ordered Cs₀.₅K₀.₅ (#221), -2% biaxial strain in the (001) plane by PET-OMat-S (machine-learned potential) (remark: without LO-TO splitting) => highest phonon wavenumber at q = 0 (without LO–TO splitting) 51 1/cm
PtRu₉ (#187), -1% biaxial strain in the (10-10) plane by DFT (r2SCAN) => DOS within ~0.2 eV of EF 0.830 states/eV per atom, average in-plane stress (tensile positive) -6.819 GPa
ordered Hg₀.₄Zn₀.₆S₀.₄Se₀.₆ (#160) by PET-OMat-S (machine-learned potential) => formation energy per atom -0.48 eV/atom
CoCu7In4 (P-3m1) by PET-OMat-S (machine-learned potential) => volume per atom 14.9 A^3/atom
Fe2CoNi (P4/mmm), +1% biaxial strain in the (001) plane by PET-OMat-S (machine-learned potential) => strain energy 1.554 meV per atom, average in-plane stress (tensile positive) 2.233 GPa
Ga₂InSb₃ (#44) by DFT (r2SCAN) => formation energy per atom -0.23 eV/atom
WGe2 (I4/mmm) by DFT (PBE) => volume per atom 15.5 A^3/atom
beta-Si3N4 (P63/m), -0.5% uniaxial strain along [0001] by DFT (PBE) => hole conductivity effective mass (directional harmonic mean) 1.049 m0
NbZr2O6 (I4/mmm), +3.6% biaxial strain in the (110) plane, other dimensions held by DFT (PBE) => theoretical VBM–CBM gap 0.00 eV
Pt₃S₂Se₃Te, free-standing 2D crystal, -1% biaxial strain in its plane by rSCAN => electron affinity χ 4.35 eV
NbZn2 (Fd-3m) by r2SCAN+SOC (remark: doubtful) => total density of states (TDOS) at EF 0.339 states/eV per atom
ordered W₀.₅Mo₀.₅O₃ (#25), -2% biaxial strain in the (010) plane by PET-OMat-S (machine-learned potential) => strain energy 15.57 meV per atom, average in-plane stress (tensile positive) -9.330 GPa